DFT results

| Crystal | Case | Functional | Remark | Result |
|---|---|---|---|---|
| reaction Al(N(CH3)2)2(EtCp)* → Al(N(CH3)2)(EtCp)* + N(CH3)2* on Al-terminated RuAl(100) | - | harmonic transition-state theory on r²SCAN+rVV10//rev-vdW-DF2 | the same calculation in rev-vdW-DF2 missed its lab check on barriers; an adsorbate's ring lies on the surface, and has nearly left its metal | log10 kf(200 °C) in s⁻¹ 3.2; log10 kf(300 °C) in s⁻¹ 5.0; log10 kf(400 °C) in s⁻¹ 6.3 |
| reaction Al(CH3CH(CH2)CH3)2(Me-amd)* → Al(CH3CH(CH2)CH3)(Me-amd)* + CH3CH(CH2)CH3* on Al/Cu-terminated η2-CuAl(001) (axes b < c < a) | Me-amd: N,N'-dimethylacetamidinate | harmonic transition-state theory on RPBE//rev-vdW-DF2 | the reactant is unbound in this method, so this means little | log10 kf(200 °C) in s⁻¹ 9.6; log10 kf(300 °C) in s⁻¹ 10.4; log10 kf(400 °C) in s⁻¹ 11.0 |
| surface decomposition of CNH2* to CNH* + H* on the Al termination of NiAl(100) | - | harmonic transition-state theory on RPBE//rev-vdW-DF2 | - | log10 kf(200 °C) in s⁻¹ 4.1; log10 kf(300 °C) in s⁻¹ 5.7; log10 kf(400 °C) in s⁻¹ 6.8; log₁₀(k_−1/s⁻¹), reverse step, per site with θ = 1 for each reacting adsorbate, T = 300 °C -3.3 |
| the reaction Rh(Cp)* → Rh* + (Cp)* on Rh(211) | - | harmonic transition-state theory on rev-vdW-DF2 | this method missed its lab check on barriers; an adsorbate's ring lies on the surface, and has nearly left its metal | log10 kf(200 °C) in s⁻¹ 8.0; log10 kf(300 °C) in s⁻¹ 8.8; log10 kf(400 °C) in s⁻¹ 9.4 |
| step 1,3-cyclohexadiene* → cyclo[CH2CHCHCHCHCH]* + H* on Ru(0001) bearing a precoverage of 2.0 CH2CHCHCH2 per nm² | 1.02 nm² cell, chd: 1,3-cyclohexadiene | harmonic transition-state theory on r²SCAN+rVV10//rev-vdW-DF2 | the same calculation in rev-vdW-DF2 missed its lab check on clean surfaces' barriers; the barrier may be too high, as the path starts above the reactants' lowest state; may be too fast, as any rise to the separated fragments isn't counted | log10 kf(200 °C) in s⁻¹ 10.2; log10 kf(300 °C) in s⁻¹ 10.7; log10 kf(400 °C) in s⁻¹ 11.1 |
| Si2Cl6(ad) → SiCl2SiCl3(ad) + Cl(ad) on Ni/Si-terminated NiSi(111) precovered with CO at 6.9 × 10¹⁴ cm⁻² | surface cell area 1.16 nm² | harmonic transition-state theory on r²SCAN+rVV10//rev-vdW-DF2 | the same calculation in rev-vdW-DF2 missed its lab check on clean surfaces' barriers; the surface itself rearranges; the barrier may be too low, as DFT didn't follow the whole path; may be too fast, as any rise to the separated fragments isn't counted | log10 kf(200 °C) in s⁻¹ -4.3; log10 kf(300 °C) in s⁻¹ -1.3; log10 kf(400 °C) in s⁻¹ 0.8; log10 of the reactive uptake coefficient at 300 °C, excluding site blocking by the layer -13.1 |
| elementary step Ti(CH3)Cl3(ads) + H(ads) → TiCl3(ads) + CH4(ads) on C54-TiSi2(111) (Si termination) precovered with 17.6 H nm⁻² | surface cell area 1.36 nm² | harmonic transition-state theory on optB88-vdW//rev-vdW-DF2 | the same calculation in rev-vdW-DF2 missed its lab check on clean surfaces' barriers; the surface itself rearranges; the layer rearranges into a higher form than its reference, and a lower one may exist; it may split as it lands; the layer has a lower arrangement that the search missed; the barrier may be far too high, as the path may not begin at the reactant's lowest pose; the search may have missed a lower arrangement of the layer; may include a further rebuilding of the surface; may be too fast, as any rise to the separated fragments isn't counted | log10 of the forward reaction rate per site in s⁻¹ at unit coverages and 200 °C -0.9; log10 of the forward reaction rate per site in s⁻¹ at unit coverages and 300 °C 1.7; log10 of the forward reaction rate per site in s⁻¹ at unit coverages and 400 °C 3.6 |
| the reaction AlH3(N(CH3)3)* → AlH2(N(CH3)3)* + H* on Al/Sc-terminated Al3Sc(111) precovered with 5.2 I per nm² | 1.16 nm² cell | harmonic transition-state theory on optB88-vdW//rev-vdW-DF2 | the same calculation in rev-vdW-DF2 missed its lab check on clean surfaces' barriers; the layer rearranges into a higher form than its reference, and a lower one may exist; may be too fast, as any rise to the separated fragments isn't counted | log10 kf(200 °C) in s⁻¹ 10.8; log10 kf(300 °C) in s⁻¹ 11.0; log10 kf(400 °C) in s⁻¹ 11.2 |
| TaNBr4* → TaBr4* + N* on ε-TaN(10-11) (N-terminated) | - | harmonic transition-state theory on r²SCAN+rVV10//rev-vdW-DF2 | the same calculation in rev-vdW-DF2 missed its lab check on barriers; a lower path, on which other bonds change too, may exist | log10 kf(200 °C) in s⁻¹ -15.0; log10 kf(300 °C) in s⁻¹ -10.1; log10 kf(400 °C) in s⁻¹ -6.7; log₁₀(k_−1/s⁻¹), reverse step, per site with θ = 1 for each reacting adsorbate, T = 300 °C -7.5 |
| reaction SiH(CH3)3* → SiH(CH3)2* + CH3* on Ir(111) precovered with 1.9 hfac per nm² | 1.61 nm² cell, hfac: hexafluoroacetylacetonate | harmonic transition-state theory on optB88-vdW//rev-vdW-DF2 | the same calculation in rev-vdW-DF2 missed its lab check on clean surfaces' barriers; the barrier may be too high, as the path starts above the reactants' lowest state; may be too fast, as any rise to the separated fragments isn't counted; further bonds break past the saddle | log10 kf(200 °C) in s⁻¹ -4.5; log10 kf(300 °C) in s⁻¹ -1.2; log10 kf(400 °C) in s⁻¹ 1.1; log10 of the reactive uptake coefficient at 300 °C, excluding site blocking by the layer -12.9 |
| reaction Ni(CH2CHCH)(Cp)* → Ni(Cp)* + CH2CHCH* on Ni-terminated δ-Ni2Si(100) (axes b < a < c) | - | harmonic transition-state theory on optB88-vdW//rev-vdW-DF2 | the same calculation in rev-vdW-DF2 missed its lab check on barriers; an adsorbate's ring lies on the surface, and has nearly left its metal | log10 kf(200 °C) in s⁻¹ 9.4; log10 kf(300 °C) in s⁻¹ 10.1; log10 kf(400 °C) in s⁻¹ 10.6 |
| AlH(CH3)2* → AlH(CH3)* + CH3* on the Al/Rh-terminated RhAl(110) surface with 15.8 preadsorbed Al atoms/nm² | surface cell area 1.01 nm² | harmonic transition-state theory on optB88-vdW//rev-vdW-DF2 | the same calculation in rev-vdW-DF2 missed its lab check on clean surfaces' barriers; the surface itself rearranges | log10 kf(200 °C) in s⁻¹ 12.4; log10 kf(300 °C) in s⁻¹ 12.4; log10 kf(400 °C) in s⁻¹ 12.4; log10 of the reaction probability per gas-surface collision at 300 °C 0.0 |